DFT results

With DD-PBE0 on HSE06 geometries, we obtain for titanium-site iron in anatase TiO₂ (charge -1, spin 5/2, about D2d symmetry, nucleus: Ti with 6 O at 1.87 to 1.99 Å, 3.75 Å from the atom with the most spin, mean of 4 alike) (remark: not checked against measurements) a C_Q(⁴⁷Ti) of -12.6 MHz.